Calculated properties

[GGA-PBEsol] rock-salt lanthanum monophosphide [Fm3̄m]: ρ_calc = 5.28 g/cm³, N(EF) = 0.08 per eV per atom; vs measured: density 5.18 g/cm³ (cubic)
[r2SCAN+rVV10] NbI4Br [Pmmn]: ρ_calc = 4.28 g/cm³, energy above the convex hull of competing phases = 77 meV per atom, cohesive energy per atom = 2.89 eV per atom
[r²SCAN] Na₃Hg₆Sn₄F₂₃ [P1]: ρ_calc = 6.00 g/cm³, energy above the convex hull of competing phases = 29 meV per atom, cohesive energy per atom = 3.42 eV per atom
[r2SCAN+rVV10] LiTiCoSn [F-43m]: ρ_calc = 6.98 g/cm³, energy above the convex hull of competing phases = 24 meV per atom, cohesive energy per atom = 4.15 eV per atom
[r2SCAN+rVV10] BaZnI₄ [I4₁/a]: ρ_calc = 4.90 g/cm³, energy above the convex hull of competing phases = 33 meV per atom, cohesive energy per atom = 2.97 eV per atom
[r²SCAN] RbNbMoO₆ [P4₁]: ρ_calc = 4.30 g/cm³, energy above the convex hull of competing phases = 2 meV per atom, cohesive energy per atom = 5.82 eV per atom
[r²SCAN] Rb₂TiNF₃ [Imm2]: ρ_calc = 3.98 g/cm³, cohesive energy per atom = 4.55 eV per atom
[r²SCAN] tantalum monoarsenide [I4₁md]: ρ_calc = 12.25 g/cm³, energy above the convex hull of competing phases = -54 meV per atom, cohesive energy per atom = 6.05 eV per atom, N(EF) = 0.045 per eV per atom
[r²SCAN] PbHg₂F₆ [I4/mmm]: ρ_calc = 8.81 g/cm³, energy above the convex hull of competing phases = 2 meV per atom, cohesive energy per atom = 2.93 eV per atom
[r2SCAN+rVV10] Pb₃Bi₂O₃ [P2₁/m]: ρ_calc = 9.10 g/cm³, energy above the convex hull of competing phases = 70 meV per atom, cohesive energy per atom = 3.72 eV per atom, N(EF) = 0.01 per eV per atom
[r²SCAN] SrHgSn [P6₃mc]: ρ_calc = 7.70 g/cm³, energy above the convex hull of competing phases = -33 meV per atom, cohesive energy per atom = 2.48 eV per atom, N(EF) = 0.08 per eV per atom
[r²SCAN] Ca₃Zn [Cmcm]: ρ_calc = 2.24 g/cm³; vs measured: density 2.2 g/cm³ (Re3B type, X-ray density, X-ray diffraction)
[r2SCAN+rVV10] RbF₃ [Cmcm]: ρ_calc = 3.66 g/cm³, cohesive energy per atom = 2.47 eV per atom
[r²SCAN] LuPtSn [F4̄3m]: ρ_calc = 11.69 g/cm³, energy above the convex hull of competing phases = 11 meV per atom, cohesive energy per atom = 5.54 eV per atom, N(EF) = 0.82 per eV per atom
[r²SCAN] LiPtH₃ [Pm3̄m]: ρ_calc = 7.87 g/cm³, energy above the convex hull of competing phases = 17 meV per atom, cohesive energy per atom = 3.22 eV per atom, N(EF) = 0.10 per eV per atom
[r2SCAN+rVV10] AgSnBSe₄ [I4̄]: ρ_calc = 5.29 g/cm³, energy above the convex hull of competing phases = 31 meV per atom, cohesive energy per atom = 3.65 eV per atom
[r2SCAN+rVV10] Dy₂CCl₂ [P3̄m1]: ρ_calc = 6.29 g/cm³, energy above the convex hull of competing phases = -15 meV per atom
[r²SCAN] CuPtO₂ [C2/m]: ρ_calc = 9.03 g/cm³, cohesive energy per atom = 4.17 eV per atom, N(EF) = 0.035 per eV per atom
[r²SCAN] SrMg₂MoN₄ [I4̄2m]: ρ_calc = 4.33 g/cm³, energy above the convex hull of competing phases = 52 meV per atom, cohesive energy per atom = 4.74 eV per atom
[r²SCAN] MgCuGe [P4/nmm]: ρ_calc = 5.45 g/cm³, energy above the convex hull of competing phases = 7 meV per atom, cohesive energy per atom = 3.35 eV per atom, N(EF) = 0.28 per eV per atom
[r²SCAN] KGaSn₂O₆ [C2/m]: ρ_calc = 5.23 g/cm³, energy above the convex hull of competing phases = 30 meV per atom, cohesive energy per atom = 4.64 eV per atom
[r²SCAN] Zr₂N [P4₂/mnm]: ρ_calc = 6.74 g/cm³, energy above the convex hull of competing phases = -34 meV per atom, cohesive energy per atom = 6.77 eV per atom, N(EF) = 0.44 per eV per atom
[r2SCAN+rVV10] Hf₂GeTe₂ [R3̄m]: ρ_calc = 8.87 g/cm³, energy above the convex hull of competing phases = 11 meV per atom, cohesive energy per atom = 5.36 eV per atom, N(EF) = 0.25 per eV per atom
[r²SCAN] Li2NiIn [F-43m]: ρ_calc = 5.32 g/cm³, energy above the convex hull of competing phases = 65 meV per atom, cohesive energy per atom = 2.75 eV per atom, N(EF) = 0.45 per eV per atom